Calculated properties

Formula	System	Theory	Remark	log10 uptake rate on Ru(0001) minus log10 uptake rate on Si3N4 at 150 °C	log10 uptake rate on Ru(0001) minus log10 uptake rate on Si3N4 at 250 °C	log10 uptake rate on Ru(0001) minus log10 uptake rate on Si3N4 at 350 °C
bare Ru(0001) surface versus an amorphous Si3N4 surface with 4.3 NH2 per nm² and 4.3 NH per nm²	initial uptake of bis(ethylcyclopentadienyl)ruthenium after the inhibitor trimethylamine (100 Pa; a full layer wherever it stays), precursor supplied at 10 Pa	transition-state theory on optB88-vdW//r2SCAN+rVV10 (no better than guessing on published processes)	r2SCAN+rVV10 missed its lab check on sticking probabilities; first steps on ideal surfaces, not a film's selectivity; one patch of a glass that a learned potential made; the slab has a lower form; this approach missed its lab check on selectivity; uptake on Ru(0001) is rough; uptake on Si3N4 is rough	12.4	10.0	8.4